Q: What does rev-vdW-DF2 give for Mo(N(CH3)2)2 adsorbed on Mo(321)?
A: The shortest bond between an Mo atom of the adsorbate and an Mo atom of the surface is 2.52 angstrom, the shortest N–Mo bond length between adsorbate and surface is 2.17 angstrom, the maximum Mo–N bond distance in the adsorbate is 2.17 angstrom and the maximum C–N bond distance in the adsorbate is 1.48 angstrom.

Task: estimate the rev-vdW-DF2 result for Mo((CH3)3CN)(NH3) adsorbed on Mo/N-terminated β-Mo2N(001).
Answer: shortest bond between an Mo atom of the adsorbate and an Mo atom of the surface 2.39 angstrom, shortest N–Mo bond length between adsorbate and surface 2.16 angstrom, longest C-C bond length in the adsorbate 1.54 angstrom, maximum Mo–N bond distance in the adsorbate 2.24 angstrom and d(C–N) in the adsorbate 1.49 angstrom